GeHf$_2$O$_6$ in No. 21, at 2 GPa | GGA-PBEsol (remark: doubtful) | hole effective mass (harmonic mean over directions): 2.916 m_e